Calculated properties

formula & space group & case & theory & result \\
\hline
La₃Ga₈Al₃ & Immm, No. 71 & - & r²SCAN & CIELAB lightness L* 84; color coordinate a* 1; color parameter b* 0.00; CIELAB chroma 1 \\
SrNi₂Sn & R3̄m, No. 166 & recoil-free γ-ray resonance absorption by tin-119 & r²SCAN & isomeric shift of Sn referred to CaSnO₃ or SnO₂ 1.54 mm/s; tin quadrupole splitting Δ -1.84 mm/s; V_zz at the Sn nucleus 22.2 ×10²¹ V/m²; tin electric field gradient (EFG) asymmetry parameter 0.00 \\
HfZrSbP & P3̄m1, No. 164 & - & r²SCAN & occupation n_5p per Sb atom 3.6; E_F-referenced center of mass of the occupied Sb 5p partial DOS -3.02 eV; occupation n_3p per P atom 3.7; E_F-referenced center of mass of the occupied P 3p partial DOS -4.29 eV \\
KNH₂SO₃ & Pbcm, No. 57 & - & r²SCAN + spin-orbit coupling & SOC-induced valence-band spin splitting 0.00 meV; spin-splitting coefficient α_VB 0.00 eV Å; conduction-electron spin splitting 0.00 meV; conduction-band spin-splitting coefficient α 0.00 eV Å \\